Computed values

clean (100)-oriented TiN surface, bis(ethylcyclopentadienyl)ruthenium adsorbed on a full inhibitor layer of CF3COOH (bound by CF3COOH → C2O2F3* + ½ H2; 5.6 per nm²), less one molecule per cell,, 1.78 nm² surface unit cell
functional: r2SCAN+rVV10
shortest distance from the molecule's H to an inhibitor's F: 2.39 Å
height of the precursor's Ru above the undisturbed layer's top heavy atom: 2.8 Å
net Bader charge of the adsorbed molecule: 0.28 e

methylated a-SiO2 slab modeling SiOCH, bearing 2.8 Si-CH3 groups and 1.4 OH groups per nm², tricarbonyl(trimethylenemethane)ruthenium adsorbed on a full inhibitor layer of (dimethylamino)dimethyl(3,3,3-trifluoropropyl)silane (bound by SiMe2(C2H4CF3)(NMe2) + H* → SiC5H10F3* + C2H7N; 0.7 per nm²), 1.45 nm² surface unit cell
functional: r2SCAN+rVV10
remark: one patch of a glass that a learned potential made; the slab may have a lower form
shortest distance from the molecule's H to an inhibitor's F: 2.50 Å
height of the precursor's Ru above the undisturbed layer's top heavy atom: 0.2 Å
net Bader charge of the adsorbed molecule: 0.00 e